First-principles data

- 4H-SiC [P63mc], C self-interstitial, 4H polytype, charge +1, spin 1/2, about C1 symmetry, nucleus: C with 4 Si at 1.84 to 1.90 Å, 2.79 Å from the atom with the most spin: PBEsol on HSE06 geometries isotropic ¹³C hyperfine coupling a 22.0 MHz, axial ¹³C hyperfine coupling b (A∥ = a + 2b) 4.37 MHz, net spin on the atom (in its Voronoi cell) 0.044 electrons